Calculated properties

1. fluorinated m-HfO₂(1̄11) at a coverage of 18.3 F atoms nm⁻², surface Hf atom (bonded to 4 F and 4 O; 2.2 Å below the adsorbate-free surface's top heavy atom) beside intact adsorbed SiH2(NHtBu)2, coverage 0.76 per nm²: r²SCAN ΔSCF on r²SCAN+rVV10 geometries (remark: its lab check passed, but had no case like this; the surface is metastable, as it has a lower form; a bond of the surface opens; less sure, as electrons probably drifted into a level that the hole pulls down; less sure for a transition metal in a compound) Hf 4f7/2 BE shift from the substrate signal 0.90 eV, final-state term of ΔE_B(Hf 4f7/2) relative to the substrate peak 0.23 eV